Computed values

PBEsol predicts that Ca2ZrPbO6 in R3 has an elastic stiffness c44 of 63.05 GPa, a Hill-averaged Poisson ratio of 0.303, a longitudinal wave speed c_L in a polycrystal of 6.130 km/s, a transverse acoustic velocity v_T in polycrystalline form of 3.259 km/s and a Θ_D (elastic) of 454.7 K. PBEsol predicts that InGaSe3 in P63/mmc, No. 194 has a K_0 of 62 GPa. HISS gives MgSnS2 in R-3m, No. 166 (at 2 GPa) a cell volume per atom of 20.5 Å3/atom. rMS-RPBEl predicts that Sc2IrAg in P4/mmm has an average DOS within approximately ±0.2 eV of the Fermi level of 0.580 states/eV per atom and a mean Fermi velocity ⟨v_F⟩ of 5.192 10⁵ m/s. PET-MAD-S 1.6 (machine-learned potential) gives Zr4C3N in P4/mmm, No. 123 (remark: without LO-TO splitting) a top zone-centre optical mode of 547 1/cm. r2SCAN-L gives Cs2WO2S2 in C2/c, No. 15 ((001) in-plane biaxial strain of -2.25%) a calculated minimum direct band gap of 3.003 eV. HSE06 gives TiCoSi in P-62m, No. 189 (+2.4% [11-20] uniaxial strain) (remark: without LO-TO splitting) a top zone-centre optical mode of 458 1/cm. r²SCAN gives Rh4Ni in I4/m, No. 87 (at 5 GPa) a lattice parameter along the a axis of 5.891 angstrom, a cell parameter along the c axis of 3.719 angstrom, a ρ of 12.10 g/cm3, a ⟨d_NN⟩ of 2.616 angstrom, a smallest first-neighbour distance of nickel of 2.626 angstrom and a d_max from Ni to its first coordination shell of 2.631 angstrom. r²SCAN predicts that YSc6AlN8 in Cmmm, No. 65 has an enthalpy of formation of -1.99 eV per atom. r²SCAN predicts that BaAg2SnS2Se2 in C2, No. 5 ((001)-plane biaxial strain: +2%, cell clamped out of plane) has a calculated minimum direct band gap of 1.117 eV. r²SCAN predicts that Mg4CuGa in I422, No. 97 has a lowest Γ-point phonon frequency excluding acoustic modes (imaginary reported as negative) of 123.4 1/cm. WC predicts that La6AsPSe4 in C2/m has a calculated electronic band gap of 0.00 eV. MACE-MPA-0 (machine-learned potential) predicts that Al4InP3Se3 in Pmm2, No. 25 (remark: without LO-TO splitting) has a top zone-centre optical mode of 429 1/cm. HSE06 predicts that Ta3Li2 in I4/mmm, No. 139 has an enthalpy of formation of 0.37 eV per atom. r2SCAN+D3(BJ) gives 1T-niobium ditelluride (uniaxial ε_[1-100] = -1.5%, ε_⊥ = 0) a lowest Γ-point phonon frequency excluding acoustic modes (imaginary reported as negative) of 112.5 1/cm. HSE06 predicts that GeSiO4 in P21/c has a calculated minimum direct band gap of 5.218 eV.